Simulation summary

r²SCAN+rVV10 gives V_Te–Mo_Te vacancy–substitution complex, coplanar, in isolated monolayer 2H-MoTe2 (remark: the same atoms are lower as another defect; such values missed their lab check) an E(0/+) - E_VBM of 0.09 eV, an E_CBM - E(0/+) of 1.08 eV, a defect level ε(+1/0) with respect to the vacuum level of -4.99 eV, an E(-/0) - E_VBM of 0.73 eV, an E_CBM - E(-/0) of 0.44 eV and a defect level ε(0/-1) with respect to the vacuum level of -4.34 eV.
HSE06 ΔSCF predicts that an O atom (bonded to 2 Si at 1.62 to 1.65 Å with an angle of 137°; 2.0 Å from the defect's centre; 1.9 Å into the amorphous SiO2 from the interface) at a Si dangling bond (backed by three O) with added F (charge 0; 2.9 Å into the amorphous SiO2 from the interface) in a stack of Si(001)–SiO2 interface (remark: atoms' shifts narrowly missed their lab check; one small model of the interface) has an O 1s core-electron binding energy shift (ΔCEBE), zeroed at the interior average of the amorphous SiO2 film without the defect of -0.25 eV.
rev-vdW-DF2 gives Si/Ti-terminated TiSi(210) with one outermost Si atom replaced by F (axes b < c < a, F relaxes off the site) a F height above the topmost atoms of the clean surface of 0.65 Å, a Δr(F) relative to the lattice site of 1.43 Å, a nearest F–Ti separation of 1.99 Å, an atoms-in-molecules (AIM) charge of fluorine of -0.76 e and a Δr_max (host atoms) of 0.18 Å.
r²SCAN+rVV10 predicts that rs-GaN with 8.33 cation% Mg and 8.33 cation% Zr (fully relaxed Ga40Mg4Zr4N48 supercell, one special quasi-random structure) has an ECN(N) of 5.9 and a mean bond length of nitrogen atoms of 2.126 Å.
r²SCAN+rVV10 predicts that a free-standing (011) film of 8 cation layers cut from polar orthorhombic (Pca21) ZrO2 (polar axis c, in-plane lattice relaxed, with areas as cut, with 1 × (OH⁻ added on the positive face and H⁺ added on the negative face) per 38 Å² cell) (remark: not checked against measurements) has an interplanar spacing of cation planes 7 and 8, indexed from the surface the polarization points toward of 1.638 Å.
DFT (LDA) gives perovskite SrSnO3 ((001) film at -1% biaxial strain, space group P21/m, pseudocubic axes a ≤ b) (remark: not checked against measurements) a lattice parameter a of 3.966 Å, a b of 3.966 Å, a lattice constant c of 4.041 Å, a Vf.u. of 63.56 Å³, an average bond angle at anions shared by neighboring octahedra of 155.5 degrees and a greatest deviation of any interaxial angle from 90° of 0.2 degrees.
r²SCAN+rVV10//rev-vdW-DF2 gives NH3 adsorbed on N(CH3)2-precovered Mo(110) with 2.7 N(CH3)2 per nm² (slab area 1.12 × 10⁻¹⁴ cm² per cell) (remark: the same calculation in rev-vdW-DF2 missed its lab check on clean surfaces) a chemisorption or physisorption energy (negative if bound) of -0.93 eV and a ΔΔE_ads vs. clean surface (positive = weaker binding) of 0.28 eV.
r²SCAN+rVV10 gives an N atom (bonded to 2 C and In; one of 6 alike) of gaseous tris(N,N'-diisopropylformamidinato)indium (In(iPr-fmd)3) (free molecule) a shortest N–C bond of 1.32 Å, a longest N-C bond distance of 1.45 Å and a N–In bond length of 2.26 Å.